## non-crystalline In–Ga–Zn oxide with [In]:[Ga]:[Zn] = 3:1:2, O atom (bonded to 1 In, 2 Ga and 1 Zn; 3.79 Å from the defect) at interstitial H (charge -1; as a hydroxyl; nearest metals In at 2.6 Å, In at 2.6 Å, Ga at 2.7 Å, Zn at 2.8 Å and In at 3.1 Å)
r²SCAN results
remark: not checked against measurements; a learned potential made the glass; it may ionize in a larger cell; metals trap two of the electrons, and in HSE06 such forms are almost never as stable as charge +1; without the cell's charged background, about 0.2 eV higher per unit of positive charge; with the core hole its sign may differ
O 1s binding energy shift without final-state effects, relative to the O average in the defect-free film: 0.04 eV
ΔEB(O 1s, initial state) with respect to the same site in the defect-free cell: -0.36 eV

## F–Ge pair (neutral atoms, isolated), lowest electronic state found, head-on collision, by centre-of-mass energy
scalar-relativistic PBE0 results
remark: not checked against measurements
minimum internuclear distance at a collision energy of 1000 eV: 0.4135 Å
minimum internuclear distance at a collision energy of 3000 eV: 0.2694 Å

## a single Mo adatom on Ru(0001) with Al in a quarter of its top layer
r²SCAN+rVV10 results
remark: this method missed its lab check on metal adatoms; the slab's magnetism may be an artefact; the added element's arrangement is assumed
E_ads (vs. isolated atom, negative = bound): -4.998 eV

## Cd-substituted ZnO in the layered hexagonal phase, kept flat, with Cd at 8.33% cation-site occupancy, stress-free, one quasi-random Zn44Cd4O48 cell
r²SCAN results
remark: not checked against measurements
relative energy with respect to the wurtzite phase: 114.9 meV per formula unit